Within r2SCAN, Li$_{16}$Ba$_{6}$Pd$_{7}$ (space group Fm-3m) is found to have a total magnetic moment per atom of 0.00 μB/atom.

Within r2SCAN, MoNF (space group Pmma) is found to have a total magnetic moment per atom of 0.00 μB/atom.

Within r2SCAN, ZrPt$_{12}$ (space group I4/mmm) is found to have a total magnetic moment per atom of 0.00 μB/atom.

HfGe7O16 (space group P2) was studied in HSE06, where its total magnetic moment per atom equals 0.00 μB/atom.

Na14Li (space group I4/m) was studied in r2SCAN, where its total magnetic moment per atom equals 0.00 μB/atom.

Within r2SCAN, Mg4InGa7Te16 (space group P-4) is found to have a total magnetic moment per atom of 0.00 μB/atom.

When MnBi (P63/mmc) is measured, the saturation moment per atom is 1.98 μB (NiAs type, annealed above 200 C). low-temperature phase MnBi (space group P6$_{3}$/mmc) was studied in r2SCAN+rVV10, where its total magnetic moment per atom equals 1.95 μB/atom.

LiBaYTe$_{3}$ (space group Cmcm) was studied in r2SCAN, where its total magnetic moment per atom equals 0.00 μB/atom.